Simulation summary

r2SCAN gives an O atom (bonded to 2 In and 2 Ga; 3.22 Å from the defect) at an O vacancy (charge 0; the missing O was bonded to 3 Ga; nearest metals Ga at 1.5 Å, In at 2.2 Å, Ga at 2.8 Å, Ga at 2.9 Å and Ga at 3.4 Å) in amorphous In-Ga oxide (In:Ga = 1:2) (remark: not checked against measurements; a learned potential made the glass; with the core hole its sign may differ) an initial-state O 1s core-level shift (CLS) from the mean O binding energy in the defect-free film of 0.08 eV and a ΔE$_B$(O 1s, initial state) with respect to the same site in the defect-free cell of -0.25 eV.